Simulation summary

Formula	Case	Theory	Remark	⁷¹Ga quadrupole coupling C_Q (eQV_zz/h) [MHz]	Asymmetry η$_{Q}$ of the quadrupole coupling tensor
amorphous Ga2O3	Ga atom (bonded to 4 O; 3.59 Å from the defect) at an O vacancy holding one H (charge +1; as H on metal; the missing O was bonded to 3 Ga; nearest metals Ga at 1.8 Å, Ga at 2.2 Å, Ga at 2.3 Å, Ga at 3.1 Å and Ga at 3.6 Å)	r2SCAN	such values missed their lab check; a learned potential made the glass	19.1	0.73